Calculated properties

[PET-OMAD-S (machine-learned potential)] SiO2 in Fddd, +1% biaxial strain in the (001) plane, other dimensions held: energy relative to the unstrained cell = 2.083 meV/atom, mean in-plane stress, positive in tension = 2.381 GPa
[DFT (r2SCAN)] Au5 Cu1 Sn6 in P3̄m1, under biaxial strain of +1.6% in the (0001) plane: lattice constant a = 4.394 Å, lattice constant c = 16.28 Å, density = 10.74 g/cm³, mean distance to the nearest neighbour = 2.768 Å, shortest distance from Au to its first shell of neighbours = 2.562 Å, longest distance from Au to its first shell of neighbours = 2.904 Å
[PW91] Co2 Fe3 Pd1 in P4/mmm, at the lattice parameters of Fe₃Co₂Ni: net moment = 1.98 μB per atom
[SCAN] Cu in Fm-3m: density of states within about 0.2 eV of the Fermi level = 0.283 states/eV per atom, mean Fermi velocity = 11.46 10⁵ m/s, shear modulus (Hill average) = 62.94 GPa, Young's modulus (Hill average) = 167.9 GPa, elastic constant C11 = 219.6 GPa, elastic constant C12 = 143.3 GPa [measured: shear modulus 48 GPa (bulk), Young's modulus 129.8 GPa (fcc), C11 168.4 GPa (single crystal, 300 K, adiabatic), C12 121 GPa (single crystal, 300 K)]